DFT results

NbMn [Cmmm, No. 65] was studied in DFT-PBE, where its density of states at the Fermi level equals 1.172 states/eV per atom, its average Fermi velocity equals 3.787 10⁵ m/s, its degree of spin polarisation around EF equals 42.24 %, its polycrystalline shear modulus in the Voigt-Reuss-Hill approximation equals 65.66 GPa, its E_VRH equals 175.7 GPa and its maximum local spin moment equals 0.968 μB.

Within rev-vdW-DF2, CdI2-type hafnium diselenide (ε_biax = -1.5% in the (0001) plane) (remark: without LO-TO splitting) is found to have a highest phonon wavenumber at q = 0 (without LO–TO splitting) of 222 cm^-1.

Within DFT-PBE, Mg5Zn2O7 [I4/mmm, No. 139] (uniaxial strain ε = +2.4% along [001]) is found to have a lattice parameter along the a axis of 3.005 angstrom, a c-axis length of 30.61 angstrom, a density ρ of 4.376 g cm⁻³, an average nearest-neighbor distance of 2.125 angstrom, a smallest first-neighbour distance of magnesium of 2.125 angstrom and a longest center-to-vertex distance in the Mg coordination polyhedron of 2.186 angstrom.

Within DFT-PBEsol, Ba2F2ClI [P4mm, No. 99] is found to have a minimum optical phonon frequency ω_min at the Γ point (imaginary modes negative) of 61.68 cm^-1 and a mean high-frequency relative permittivity of 3.363.

Within DFT-PBEsol, NbO2 [Fm-3m] is found to have a density of states N(E) averaged over approximately EF ± 0.2 eV of 1.191 states/eV per atom, an average Fermi velocity of 1.879 10⁵ m/s and an E − E_rutile of 167.6 meV per atom.

Within rVV10, ordered W0.5Mo0.5SeTe [P-6m2, No. 187] (under uniaxial strain of +2.25% in the [1-100] direction, other dimensions fixed) is found to have a minimum optical phonon frequency ω_min at the Γ point (imaginary modes negative) of 19.96 cm^-1.

Within DFT-PBEsol, GaAl4P5 [Imm2] is found to have a calculated Eg of 1.45 eV.

phenacite-type germanium nitride (uniaxial strain ε = +2.25% along [1-100]) was studied in DFT-PBE, where its strain-induced change in total energy equals 3.837 meV per atom and its uniaxial stress (tension positive) equals 4.250 GPa.